First-principles data

According to LAK on r2SCAN geometries, a Ga atom (bonded to 4 O; 3.32 Å from the defect) at an O vacancy (charge +2; the missing O was bonded to 3 In; nearest metals In at 2.2 Å, In at 2.3 Å, In at 2.6 Å, Ga at 3.3 Å and Zn at 3.7 Å) in amorphous InGaZnO₄ with a low mass density of 4.75 g cm⁻³ (remark: such values missed their lab check; a learned potential made the glass; includes a lasting rearrangement of the glass) has a ⁷¹Ga quadrupole coupling C_Q (eQV_zz/h) of -10.1 MHz.